Calculated properties

Compound; Symmetry; Case; Functional; Remark; Electron affinity [eV]; experiment
Hg2Cd3Se2Te3 (010) surface; Cm, no. 8; t_film = 6.7 Å; HSE06; -; 3.9; -
HgCd2S2Te (100) surface; Imm2, no. 44; t_film = 12.9 Å; r2SCAN; -; 4.3; -
TiNaCs2Br6; -; (110) surface slab, thickness: approx. 8 Å; r2SCAN; -; 4.0; -
Zn2CdS3 (11-20) surface; R3m, no. 160; t_film = 7.8 Å; HISS; -; 3.4; -
HfZrS2Se2; P21/m; sheet, 4 layers; r²SCAN+D3(BJ); doubtful: the k-points may have missed a band edge, or a crossing of bands; 5.2; -
alpha-CaF2 (311) surface; -; t_film = 8.2 Å; r2SCAN; -; 1.0; -
Hg2MgTe3 (010) surface; Cc, no. 9; t_film = 6.9 Å; MS-B86bl; -; 3.6; -
Hf3N4 (10-11) surface; R-3m, no. 166; t_film = 14.6 Å; HSE06; -; 3.9; -
GaAgRbF6 (100) surface; C2, no. 5; t_film = 11.5 Å; OFR2; -; 6.9; -
TiO2-II (110) surface; -; t_film = 3.5 Å; HSE06; -; 3.8; TiO2 (phase not stated): electron affinity 4.8 eV (single crystal, (110) face, derived from measured work function minus bulk Fermi level depth, UPS and conductivity)
TlOsO3 (11-20) surface; R-3, no. 148; t_film = 5.4 Å; r2SCAN; -; 3.4; -
Ga3TeSeS; -; aluminum-for-gallium substitution (next to 1 Ga and 3 Se) in a sheet, 1-in-18 replacement; PBEsol; doubtful; 3.8; -